First-principles data

We ran HISS on ZnIn2SnN4 (space group I-4) and found that its computed electronic band gap is 1.66 eV.
We ran r2SCAN on Ru3Ti2Al (space group P-3m1) and found that its computed electronic band gap is 0.00 eV.